crystal	space group	case	theory	surface energy per unit area [J/m²]
orthorhombic Pt$_{3}$Ge$_{2}$ (111) surface	Cmcm	-	r²SCAN	1.2
orthorhombic AgCu$_{2}$PS$_{4}$ (120) surface	Pmn2$_{1}$	-	r²SCAN	0.2
tetragonal titanium diantimonide (110) surface	I4/mcm	-	r²SCAN	1.0
monoclinic CuCd$_{2}$InS$_{4}$ (110) surface	Cm	-	r²SCAN	0.5
orthorhombic Ti$_{6}$MoCo$_{5}$ (011) surface	Immm	-	r²SCAN	2.7
monoclinic Ag$_{2}$HgGeTeS$_{3}$ (111) surface	Cm	-	r²SCAN	0.3
cubic RbPd$_{4}$Sb$_{12}$ (100) surface	Im-3	-	r²SCAN	0.4
triclinic As$_{2}$OS$_{2}$ (01-2) surface	P-1	-	r2SCAN+rVV10	0.2
orthorhombic Ti$_{2}$GaGe$_{3}$ (115) surface	Amm2	-	r²SCAN	1.4
cubic SrPtSi (100) surface	P2$_{1}$3	-	r²SCAN	1.3
ThCr2Si2-type LaCo$_{2}$P$_{2}$ (103) surface	I4/mmm	-	r²SCAN	1.1
Mg2SiO4	P-3m1	(11-22) surface	r²SCAN	1.7
Hf2ZrGaC	Cmcm	(023) surface	r²SCAN	2.1
NbCrGe	P-62m	(20-21) surface	r2SCAN+rVV10	2.2
Ti$_{3}$SnC$_{2}$ MAX phase (0001) surface	P6$_{3}$/mmc	-	r²SCAN	1.8
hexagonal Ni$_{3}$InGa$_{2}$ (10-10) surface	P6/mmm	spin polarization neglected	GGA-PBEsol	1.6
rhombohedral Zr$_{3}$NbCo$_{8}$ (01-15) surface	R3m	-	r²SCAN	2.4
orthorhombic TlWSbO$_{6}$ (110) surface	Ima2	-	r2SCAN+rVV10	1.1
gamma-sulfur trioxide trimer (011) surface	Pna2$_{1}$	-	r2SCAN+rVV10	0.1
orthorhombic Cd$_{4}$Te$_{3}$Se (001) surface	Pmm2	-	r2SCAN+rVV10	0.5
monoclinic Er$_{3}$Co$_{2}$Ge$_{4}$ (31-1) surface	C2/m	-	r²SCAN	1.2
tetragonal Mg$_{3}$CdTe$_{4}$ (100) surface	P-4m2	-	r2SCAN+rVV10	0.5
orthorhombic TiRhAs (013) surface	Pnma	-	r²SCAN	1.7
orthorhombic SrCa$_{3}$O$_{4}$ (021) surface	Cmmm	-	r²SCAN	0.7